Computed values

formula, system, method, remark, "core-level Cu 2p3/2 binding energy (from the Fermi level, calibrated to one measured line) [eV]", core-level Cu 2p3/2 binding-energy shift (relative to the substrate's own line) [eV], initial-state part of the Cu 2p3/2 shift (relative to the substrate's own line) [eV], final-state (screening) part of the Cu 2p3/2 shift (relative to the substrate's own line) [eV]
bare Cu(111), "surface Cu atom (bonded to 9 Cu, and to 2 Co of the adsorbate; level with the adsorbate-free surface's top heavy atom) beside the adsorbed product of the step CCTBA → CO* + C11H10Co2O5* (CCTBA dissociates at its Co-C bond), coverage 1.14 per nm²", r2SCAN ΔSCF on r2SCAN+rVV10 geometries, "its lab check passed, but had no case like this; the product may have lower forms", 932.65, -0.16, -0.25, 0.09